First-principles data

Within DFT (PBEsol), CaCrP₂O₇ (P1̄) (remark: not the ground state) is found to have a largest local magnetic moment (spin contribution) of 3.178 Bohr magnetons.

The (110) surface of Ta2WMo6 (C2/m) (8.4 Å film) was studied in r2SCAN meta-GGA, where its γ_surf equals 3.37 J/m^2.

Within MS-PBEl, the (0 0 1) facet of zirconium niobium carbide Zr₂Nb₂C₃ (C2/m) (d_slab = 16.0 Å) is found to have a DOS near EF (about ±0.2 eV) of 0.496 states/eV per atom.

the magnesium manganese copper sulfide MgMnCu₂S₄ (I4̄2m) was studied in r2SCAN meta-GGA, where its calculated VBM–CBM gap equals 0.00 eV.

Within DFT (PBEsol), the (0 1 0) facet of TmSeO₃Cl (Pnma) (d_slab = 6.9 Å) (remark: doubtful: the gap is so narrow that the bands may be crossed or inverted) is found to have a calculated VBM–CBM gap of 0.13 eV.

Within MACE-MPA-0 (machine-learned potential), a neutral nickel vacancy (V_Ni) (8-fold site) in intermetallic BaNi₄Ga₆ (P6̄m2) (supercell size: 33 atoms, reference: pure elements) is found to have a formation energy E_f of 0.80 eV.

SrS2O (Aea2) was studied in r2SCAN meta-GGA (remark: doubtful: the cell and its end members may not have kept one structure), where its alloy formation enthalpy from the Aea2 parent compounds SrS₃ and SrO₃ equals 104.8 meV atom⁻¹.

Within DFT (PBEsol), a neutral arsenic vacancy (V_As) in BaGeAs₂O₈ (C2/m) (supercell size: 36 atoms, reference: pure elements) (remark: doubtful: two programs disagree under PBEsol) is found to have a formation energy E_f of 8.55 eV.

Within HSE06 hybrid DFT, the (1 0 0) facet of In₂GaAs₂Sb (I4̄m2) (d_slab = 4.3 Å) is found to have a calculated Eg (direct) of 1.247 eV.

WAl (P4/nmm) was studied in r2SCAN meta-GGA, where its DOS near EF (about ±0.2 eV) equals 0.412 states/eV per atom and its Fermi-surface average of vF equals 4.772 10⁵ m/s.

The (100) surface of Ta6CrRu (I4/mmm) (4.5 Å film) was studied in vdW-DF-cx (remark: doubtful: it includes the strain energy of another functional's geometry), where its γ_surf equals 3.15 J/m^2.

Within PET-MAD-S 1.6+D3(BJ) (machine-learned potential), the yttrium scandium nitride YSc₄N₅ (I4/m) is found to have a ΔEf of -2.22 eV atom⁻¹.

Within r2SCAN+SOC, Cu substituting for Au (14-fold site) in Ca3Au4Sn (R-3m) (1 in 16) is found to have a DOS near EF (about ±0.4 eV) of 0.371 states/eV per atom.

Within HSE06+D3(BJ), a two-dimensional structure of Ga₆Te₃SeS₂ (Cm) (2L) (remark: doubtful) is found to have an ionization potential (IP) of 5.48 eV.

intermetallic HfZr₃Ta₄Nb₄ (Cm) was studied in PET-OMat-S (machine-learned potential), where its ΔEf equals 0.07 eV atom⁻¹.

CaMg2Cu2 (P-1) was studied in DFT (PBEsol), where its cell volume per atom equals 20.8 Å³ per atom.

A neutral titanium vacancy (V_Ti) (site 1 of 2) in titanium palladium silicide Ti₂PdSi₂ (C2/m) (supercell size: 30 atoms, reference: pure elements) was studied in PET-OMAD-S (machine-learned potential), where its formation energy E_f equals 2.72 eV.

Within DFT (PBEsol), BaPbSrCaTe4 (P2/m) is found to have a ΔEf of -1.33 eV atom⁻¹.

Within r2SCAN meta-GGA, a zinc atom occupying a copper lattice site (Zn_Cu) in lithium copper indium sulfide LiCuIn₂S₄ (I4̄) (1 of 4 replaced) is found to have a calculated widest band gap in the vicinity of the Fermi level of 0.984 eV and a calculated highest occupied to lowest unoccupied eigenvalue gap of 0.000 eV.

Within DFT (PBEsol), In3Ga2Al3P8 (Pm) is found to have a Hill shear modulus of 40.64 GPa, a Young's modulus E in the Hill approximation of 103.8 GPa, a Poisson's ratio (Voigt–Reuss–Hill average) of 0.277 and an empirically predicted hardness HV of 6.136 GPa.

Within DFT (PBEsol), Zr₄NO (I4₁md) is found to have a ΔEf of -1.66 eV atom⁻¹.

Within r2SCAN meta-GGA, a neutral gallium vacancy (V_Ga) (site 1 of 2) in indium gallium aluminum arsenide In₄Ga₂AlAs₇ (Cm) (supercell size: 42 atoms, reference: pure elements) is found to have a formation energy E_f of 3.46 eV.

Neutral copper at an interstitial site (Cuᵢ) in cubic K₃Bi (Fm3̄m) (32-atom simulation cell) was studied in HSE06 hybrid DFT, where its largest local magnetic moment (spin contribution) equals 0.021 Bohr magnetons.

Pt substituting for Pd in Pd2AuCu3 (P4/mmm) (1 in 8) was studied in r2SCAN meta-GGA, where its lattice parameter a equals 3.045 Å, its lattice parameter c equals 8.820 Å, its mean distance between the dopant and its 14 nearest neighbours equals 2.767 Å and its atomic volume change ΔΩ/Ω0 equals 0.078 %.